DFT results

- a Ga vacancy near the interface of SiO2 on the polar faces of Al0.25Ga0.75N, 3.9 Å into the Al0.25Ga0.75N from interface 2, the N face, (000-1), of Al0.25Ga0.75N against SiO2, at a site bonded to 4 N: HSE06 hybrid DFT (remark: one site in one model; this method missed its lab check) thermodynamic charge transition level ε(0/-1) referenced to the Al0.25Ga0.75N valence band maximum 1.48 eV, trap depth below the Al0.25Ga0.75N conduction band edge, 0/-1 transition 2.24 eV, (0/-1) charge transition level above the VBM of amorphous SiO2 2.41 eV, energy from the 0/-1 transition level up to the amorphous SiO2 CBM 5.06 eV
- Al vacancy close to the Si3N4/Al0.25Ga0.75N interface for the two polar orientations of Al0.25Ga0.75N, 3.9 Å inside Al0.25Ga0.75N from its N-polar (000-1) interface with Si3N4 (interface 2), bonded to 4 N: TASK (remark: one site in one model; the defect moves or rebonds away from this site; the same calculation in HSE06 missed its lab check) thermodynamic charge transition level ε(+3/+1) referenced to the Al0.25Ga0.75N valence band maximum 0.24 eV